Crystal  Case  Theory  Result
gaseous ZnCl2(PH3)⁻  doublet, in loosely held pieces, anion of: dichloro(phosphine)zinc  ωB97X-D3(BJ)  minimum interatomic separation between Zn and Cl 2.281 Å; Zn-P internuclear distance 4.593 Å
gaseous ZnCl2⁺  doublet, cation of: zinc dichloride  ωB97X-D3(BJ)  center-to-ligand d$_{min}$(Zn–Cl) 2.040 Å; max. central atom-ligand distance d(Zn-Cl) 2.261 Å; θ(Cl–Zn–Cl) 180 deg